- aqueous cleavage of the Ga-O bond of Ga(OH)2(H2O)-OIn(OH)2(H2O) (a cluster model of an oxide of In, Ga, Zn or Sn, such as IGZO or ITO) by HF with H3O⁺, 1 M pre-complexed etchant, +3 explicit H2O, new metal-ligand bond forms first: ωB97M-V/SMD//B3LYP-D4 (remark: this method missed its lab check; the metal has fewer neighbors than in many solids, so may react far more easily than its film; the metal may hold too few waters; ωB97M-V's barriers on metals are below measured ones; forms with a further bridge, which can be much lower, were left out) electronic part (gas phase) of the Gibbs activation barrier at 25 °C 184.2 kJ/mol, continuum solvation contribution to the Gibbs energy of activation at 25 °C -150.2 kJ/mol, zero-point vibrational energy (ZPVE) contribution to the Gibbs energy of activation at 25 °C -4.3 kJ/mol, thermal enthalpy correction to ΔG‡ (excluding ZPE) at 25 °C 0.2 kJ/mol, −TΔS‡ at 25 °C -0.9 kJ/mol
- HF cleavage of Si-C in SiF3-CH2F(aq), a cluster model of a low-κ film as made or after plasma, 3 additional explicit water molecules, 1 M etchant, associative mechanism: ωB97M-V/SMD//B3LYP-D4 (remark: this method missed its lab check) electronic part (gas phase) of the Gibbs activation barrier at 25 °C 199.7 kJ/mol, continuum solvation contribution to the Gibbs energy of activation at 25 °C -74.1 kJ/mol, zero-point vibrational energy (ZPVE) contribution to the Gibbs energy of activation at 25 °C -5.8 kJ/mol, thermal enthalpy correction to ΔG‡ (excluding ZPE) at 25 °C -4.0 kJ/mol, −TΔS‡ at 25 °C 10.7 kJ/mol
- the aqueous cleavage of the Ge-Ge bond of GeH(GeH3)2-GeH3 (a cluster model of germanium) by water (helped by H3PO4), 3 further explicit waters, etchant at 1 mol/L, direct path with no adduct: ωB97M-V/SMD//B3LYP-D4 (remark: this method missed its lab check; rough, as its top isn't a saddle; ωB97M-V's barriers for Ge and SiGe are far above those from measured etch rates) electronic part (gas phase) of the Gibbs activation barrier at 25 °C 212.0 kJ/mol, continuum solvation contribution to the Gibbs energy of activation at 25 °C -77.2 kJ/mol, zero-point vibrational energy (ZPVE) contribution to the Gibbs energy of activation at 25 °C -4.4 kJ/mol, thermal enthalpy correction to ΔG‡ (excluding ZPE) at 25 °C 4.0 kJ/mol, −TΔS‡ at 25 °C 47.0 kJ/mol
- aqueous cleavage of the Si-O bond of SiF-O at a corner of the cube Si8O12, whose other corners bear H (a cluster model of SiO2) by HF2⁻, 3 additional explicit water molecules, 1 M etchant, associative mechanism: ωB97M-V/SMD//B3LYP-D4 (remark: this method missed its lab check) electronic part (gas phase) of the Gibbs activation barrier at 25 °C -73.9 kJ/mol, continuum solvation contribution to the Gibbs energy of activation at 25 °C 41.8 kJ/mol, zero-point vibrational energy (ZPVE) contribution to the Gibbs energy of activation at 25 °C 10.7 kJ/mol, thermal enthalpy correction to ΔG‡ (excluding ZPE) at 25 °C -3.4 kJ/mol, −TΔS‡ at 25 °C 66.7 kJ/mol
- NH2O⁻ etching of the Si–Sb bond of SiH2(OH)–SbH2 in water, a cluster representation of antimony-doped silicon, 3 additional explicit water molecules, 1 M etchant, associative mechanism: ωB97M-V/SMD//B3LYP-D4 (remark: this method missed its lab check) electronic part (gas phase) of the Gibbs activation barrier at 25 °C 9.2 kJ/mol, continuum solvation contribution to the Gibbs energy of activation at 25 °C 16.6 kJ/mol, zero-point vibrational energy (ZPVE) contribution to the Gibbs energy of activation at 25 °C 1.5 kJ/mol, thermal enthalpy correction to ΔG‡ (excluding ZPE) at 25 °C -5.6 kJ/mol, −TΔS‡ at 25 °C 13.7 kJ/mol
- the aqueous cleavage of the Ge-O bond of Ge(OH)3-OSiH3 (a cluster model of SiGe's oxide) by F⁻, 2 further explicit waters, etchant at 1 mol/L, associative path: ωB97M-V/SMD//B3LYP-D4 (remark: this method missed its lab check) electronic part (gas phase) of the Gibbs activation barrier at 25 °C 47.4 kJ/mol, continuum solvation contribution to the Gibbs energy of activation at 25 °C 11.6 kJ/mol, zero-point vibrational energy (ZPVE) contribution to the Gibbs energy of activation at 25 °C -3.4 kJ/mol, thermal enthalpy correction to ΔG‡ (excluding ZPE) at 25 °C -2.8 kJ/mol, −TΔS‡ at 25 °C 4.3 kJ/mol
- nucleophilic cleavage of the Si–Si bond by HO2⁻(aq) (O–O intact) in the silicon model cluster Si(SiH3)F2-SiH3, 3 additional explicit water molecules, 1 M etchant, associative mechanism: ωB97M-V/SMD//B3LYP-D4 (remark: this method missed its lab check; another of the molecules may react from a side branch more easily) electronic part (gas phase) of the Gibbs activation barrier at 25 °C 83.6 kJ/mol, continuum solvation contribution to the Gibbs energy of activation at 25 °C -7.0 kJ/mol, zero-point vibrational energy (ZPVE) contribution to the Gibbs energy of activation at 25 °C -16.7 kJ/mol, thermal enthalpy correction to ΔG‡ (excluding ZPE) at 25 °C 0.4 kJ/mol, −TΔS‡ at 25 °C 0.5 kJ/mol
- aqueous oxidation of the Si-B bond of SiH2(OH)-BH3⁻ (a cluster model of boron-doped silicon) by ClO⁻, 3 additional explicit water molecules, 1 M etchant, single-step oxidation: ωB97M-V/SMD//B3LYP-D4 (remark: this method missed its lab check; continuum solvation is poor at so high a charge; only the oxidant's O transfer was searched, and its Cl transfer may be much faster) electronic part (gas phase) of the Gibbs activation barrier at 25 °C 264.5 kJ/mol, continuum solvation contribution to the Gibbs energy of activation at 25 °C -241.2 kJ/mol, zero-point vibrational energy (ZPVE) contribution to the Gibbs energy of activation at 25 °C 7.8 kJ/mol, thermal enthalpy correction to ΔG‡ (excluding ZPE) at 25 °C -1.0 kJ/mol, −TΔS‡ at 25 °C 52.4 kJ/mol